DFT results

ferroelectric Pca2_1 Hf<sub>0.5</sub>Zr<sub>0.5</sub>O<sub>2</sub>(001) film sandwiched between Ti-terminated TiN(111) electrodes under short-circuit conditions, 8 cation planes thick, ordered alloy, rock-salt TiN strained to fit the film, abrupt single-domain model, polarization counted from cubic fluorite, with 1 O removed for each outermost cation at its top interface, polarized away from the top interface | spin-polarized r2SCAN+rVV10 on geometries relaxed without spin (remark: not checked against measurements; an energy is sensitive to spin; the film became distorted at an interface; the reference film became distorted at an interface; includes any change in the interface's reconstruction) | energy change from the stoichiometric interface (relative to O2 at 0 K, uncorrected): 5.70 eV per O removed
ferroelectric Pca2_1 Hf<sub>0.5</sub>Zr<sub>0.5</sub>O<sub>2</sub>(001) film sandwiched between Mo(110) electrodes under short-circuit conditions, 8 cation planes thick, ordered alloy, bcc Mo strained to fit the film, abrupt single-domain model, polarization counted from cubic fluorite, with 1 O removed for each outermost cation at its top interface, polarized toward the top interface | LDA on r2SCAN+rVV10 geometries (remark: not checked against measurements; includes any change in the interface's reconstruction) | energy change from the stoichiometric interface (relative to O2 at 0 K, uncorrected): 4.96 eV per O removed